DFT results

Formula  System  Functional  Remark  Result
pristine Ru(0001)  surface Ru atom (bonded to 9 Ru, and to Cl of the adsorbate; level with the adsorbate-free surface's top heavy atom; one of 5 alike) beside reacted SiMeCl3 (split into CH3Cl2Si (on Ru) and Cl (on Ru)), adsorbed at a surface density of 0.99 × 10¹⁴ per cm²  PBEsol ΔSCF on r2SCAN+rVV10 geometries  its lab check passed, but had no case like this; other products may be lower  E_B(Ru 3d5/2) (E_F = 0, calibrated to one experimental line) 279.78 eV; E_B(Ru 3d5/2) − E_B(substrate Ru 3d5/2) -0.22 eV
clean RuAl(110) slab  surface Ru atom (bonded to 6 Al and 4 Ru, and to Cl of the adsorbate; level with the adsorbate-free surface's top heavy atom; one of 2 alike) beside reacted ClF3 (split into Cl (on Al and Ru), F (on Al and Ru) and 2 × F (on Al)), adsorbed at a surface density of 1.00 × 10¹⁴ per cm²  RPBE ΔSCF on r2SCAN+rVV10 geometries  its lab check passed, but had no case like this; its calibration, in a metal, may not carry over; other products may be lower  E_B(Ru 3d5/2) (E_F = 0, calibrated to one experimental line) 278.58 eV